Calculated properties

Y2Cu6Al [P-3m1], (10-10) surface, 13.9 Å film by BLYP -> work function Φ 2.3 eV
MnNi3Ga2 [P-3m1], (11-20)-oriented surface, t_film = 8.1 Å by DFT (r2SCAN) -> total magnetic moment per atom 0.8 μ_B/atom
LaPt2Zn2 [I4/mmm], Ni_Zn, substitution level 1/10 by DFT (r2SCAN) -> density of electronic states g(E) within roughly 0.4 eV on either side of the Fermi level 0.465 states/eV per atom
Y2PtIn [P4/mmm] by DFT (r2SCAN) -> density of electronic states g(E) within roughly 0.2 eV on either side of the Fermi level 0.557 states/eV per atom, mean carrier speed at the Fermi energy 5.365 10⁵ m/s
CaCd2TeO6 [R3] by DFT-PBEsol -> average electron effective mass 0.28 m_e
La2Ru2GeSi [P4mm], neutral Ru_i, supercell size: 24 atoms by AM05 -> density of electronic states g(E) within roughly 0.4 eV on either side of the Fermi level 0.641 states/eV per atom
SrPdAg4 [P-6m2] by DFT (r2SCAN) -> density of electronic states g(E) within roughly 0.4 eV on either side of the Fermi level 0.287 states/eV per atom
Cu3Au-type CrPt3, (311)-oriented surface, t_film = 5.8 Å by DFT-PBEsol -> computed Eg 0.0 eV
LiVO2 [I41/amd], neutral Li interstitial, 32-atom cell by r2SCAN+D3(BJ) -> density of electronic states g(E) within roughly 0.4 eV on either side of the Fermi level 0.377 states/eV per atom, cell spin magnetic moment 0.001 Bohr magnetons, largest single-site spin moment (m_max) 1.652 Bohr magnetons
CsKZnSn [Amm2], neutral Cs_K, supercell size: 32 atoms, reference: pure elements by PET-OMat-S (machine-learned potential) -> formation energy -0.1 eV
NiInSn [F-43m] by TM -> computed Eg 0.0 eV
NbAuAl [P-6m2] by HSE12s -> density of electronic states g(E) within roughly 0.2 eV on either side of the Fermi level 0.497 states/eV per atom, mean carrier speed at the Fermi energy 3.145 10⁵ m/s